Simulation summary

Calculations on Sb4SeTe5 (space group No. 1) (-1% biaxial strain parallel to (010)) with HSE06 yield a calculated electronic band gap of 0.3 eV. With HSE06, we obtain for SnSi3Ge4 (space group No. 38) (+2.4% biaxial strain parallel to (001)) a calculated electronic band gap of 0.5 eV. With MACE-MPA-0 (machine-learned potential), we obtain for NiSi2 (space group No. 140) (+2.4% biaxial strain parallel to (001)) an E_strain of 17.10 meV/atom and a direction-averaged in-plane stress σip (positive for tension) of 8.802 GPa. With PBEsol, we obtain for Ti2SiGeO8 (space group No. 71) a volume of 10 Å³ per atom. With PBE, we obtain for Sc4GaN5 (space group R-3m) a calculated electronic band gap of 0.4 eV. With PBE, we obtain for LuBi2O4Cl (space group No. 123) (-0.5% biaxial strain parallel to (001)) an out-of-plane strain normal to (001) of 0.310 %. Calculations on HfZrO3Se (space group No. 25) with PBEsol yield a heat of formation of -2.8 eV/atom. With MACE-MPA-0 (machine-learned potential), we obtain for inverse Heusler Mn2CoAl (space group F-43m) (+1.6% biaxial strain in the (001) plane) an E_strain of 3.162 meV/atom and a direction-averaged in-plane stress σip (positive for tension) of 2.704 GPa. Calculations on Pt3Cd3SnSb (space group No. 6) (-1% biaxial strain parallel to (100)) with PET-OMat-S (machine-learned potential) yield a volume of 21 Å³ per atom. With r²SCAN+rVV10, we obtain for TiMoSSe3 (space group No. 156) (at the lattice parameters of WMoSSe3) (remark: doubtful) a density of states N(E) averaged over approximately EF ± 0.2 eV of 0.197 states/eV per atom. Calculations on Mo2ZrVSe8 (space group No. 164) with RPBE (remark: doubtful: it includes the strain energy of another functional's geometry) yield a heat of formation of -0.6 eV/atom. With PBEsol, we obtain for ZrHfMo4N6 (space group P-3m1) (-3% uniaxial strain along [0001], other dimensions held) a ⟨dNN⟩ of 2.158 Å, a shortest bond length from Hf to its first coordination sphere of 2.209 Å and a longest Hf–neighbour distance in the first coordination sphere of 2.209 Å.